DFT results

Compound  Space group  Case  Functional  Remark  Formation energy with the Fermi level at midgap [eV]
tetragonal Tb2Ti2O5S2  I4/mmm, No. 139  F_S, in the growth regime where the defect forms most readily  r²SCAN with HSE06 band edges  further charges may be stable  -0.33
hexagonal BaGeSi3O9  P-6c2, No. 188  La_Ba, in the growth regime where the defect forms most readily  r²SCAN with HSE06 band edges  further charges may be stable  0.70
Ba3Hf2O7  I4/mmm  interstitial Ba, in the growth that favours it most  r²SCAN with HSE06 band edges  -  1.54
hexagonal antiperovskite Ba3SbN  -  V_N, in the growth regime where the defect forms most readily  r²SCAN+rVV10 with HSE06 band edges  further charges may be stable  -0.61
orthorhombic Ba4B2ON4  Cmce, No. 64  Eu_Ba, Wyckoff site 8f, x = 0, y = 0.19, z = 0.31, optimal growth conditions for forming this defect  r²SCAN with HSE06 band edges  further charges may be stable  0.39
bixbyite In2O3  Ia-3  Cl on O's site, in the growth that favours it most  r²SCAN with HSE06 band edges  further charges may be stable  0.18
monoclinic Ag2HgSnTe2S2  C2, No. 5  Gd_Hg, in the growth regime where the defect forms most readily  r²SCAN+rVV10 with HSE06 band edges  -  1.62
monoclinic Ba2GaGeN  P2_1/m, No. 11  H_i, in the growth regime where the defect forms most readily  r²SCAN+rVV10 with HSE06 band edges  -  0.39
monoclinic Ba8In8O19  Cm, No. 8  H_i, in the growth regime where the defect forms most readily  r²SCAN with HSE06 band edges  -  0.14
cubic Ba2GaNbO6  Fm-3m, No. 225  F_O, in the growth regime where the defect forms most readily  r²SCAN with HSE06 band edges  further charges may be stable  -0.18
orthorhombic Ba2OSe  Pmn2_1, No. 31  V_O, in the growth regime where the defect forms most readily  r²SCAN+rVV10 with HSE06 band edges  further charges may be stable  -0.77
Lu4Zr3O12  P1  Hf on Lu's site, site 1a at 0 0 0, in the growth that favours it most  r²SCAN with HSE06 band edges  further charges may be stable  -1.36
orthorhombic W2O3(PO4)2  Pnma, No. 62  Sb_W, 4c site (0.2, 0.25, 0.6), most favorable growth conditions for this defect  r²SCAN with HSE06 band edges  -  2.20
monoclinic Cd3(AsO4)2  P2_1/c, No. 14  W_As, 4e site, x = 0.39, y = 0.09, z = 0.19, in the growth limit that most favours the defect  r²SCAN with HSE06 band edges  -  -0.48
rhombohedral Ba2LaSbO6  R-3, No. 148  Y_Ba, in the growth regime where the defect forms most readily  r²SCAN with HSE06 band edges  -  2.09
Sr2Bi2O7  Imma  interstitial Bi, in equilibrium with the phases into which the crystal would decompose  r²SCAN with HSE06 band edges  -  0.99
BaAgScSe3  P21/m  Mn on Sc's site, in the growth that favours it most  r²SCAN+rVV10 with HSE06 band edges  -  0.19
high-temperature La2WO6  -  Nb_W, Wyckoff site 4b, x = 0.17, y = 0.73, z = 0.99, growth conditions minimizing the defect formation energy  r²SCAN with HSE06 band edges  further charges may be stable  0.30
monoclinic CaAcAgTe3  P2_1/m, No. 11  Mn_Ca, in the growth regime where the defect forms most readily  r²SCAN+rVV10 with HSE06 band edges  further charges may be stable  0.36
tetragonal LaOF  P4/nmm  Cl on O's site, in the growth that favours it most  r²SCAN with HSE06 band edges  -  0.71
zircon-type YAsO4  I41/amd  Gd on Y's site, in the growth that favours it most  r²SCAN with HSE06 band edges  further charges may be stable  0.06
brannerite-type CdV2O6  C2/m, No. 12  Si_V, in the growth regime where the defect forms most readily  r²SCAN with HSE06 band edges  -  2.13
orthorhombic La3BO3N2  Pnma, No. 62  V_O, 4c site (0.4, 0.25, 0.42), most favorable growth conditions for this defect  r²SCAN with HSE06 band edges  further charges may be stable  -1.30
rhombohedral ordered LiTa0.25Nb0.75O3  R3, No. 146  Tm_Li, 3a site, fractional coordinates 0, 0, 0.5, growth limit where the defect forms most readily  r²SCAN with HSE06 band edges  further charges may be stable  -1.69
h-YInO3  -  Mn_In, in the growth regime where the defect forms most readily  r²SCAN with HSE06 band edges  further charges may be stable  0.16
tetragonal Mg3BN3  P4/mmm, No. 123  Mn_Mg, 1a site, fractional coordinates 0, 0, 0, growth limit where the defect forms most readily  r²SCAN with HSE06 band edges  further charges may be stable  -0.51
orthorhombic Te2SeO7  Pmn2_1, No. 31  Sn_Te, μi fixed by the host's decomposition phases  r²SCAN+rVV10 with HSE06 band edges  further charges may be stable  1.04
Tb3ONSe2  C2/m  Se on N's site, in the growth that favours it most  r²SCAN with HSE06 band edges  further charges may be stable  0.38
tetragonal BiCuOSe  P4/nmm, No. 129  Gd_Bi, in the growth regime where the defect forms most readily  r²SCAN with HSE06 band edges  -  0.20
Ba2LaNbO6  C2/m  La on Ba's site, in the growth that favours it most  r²SCAN with HSE06 band edges  further charges may be stable  -0.75
tetragonal Ba3ZnON2  P4/mmm, No. 123  La_Ba, Wyck. 2h, x/a = 0.5, y/b = 0.5, z/c = 0.28, allowed chemical potentials that minimize the defect's E_f  r²SCAN with HSE06 band edges  further charges may be stable  -0.16
orthorhombic Ca2Al2O5  Fmmm, No. 69  Gd_Ca, in the growth regime where the defect forms most readily  r²SCAN with HSE06 band edges  -  -0.81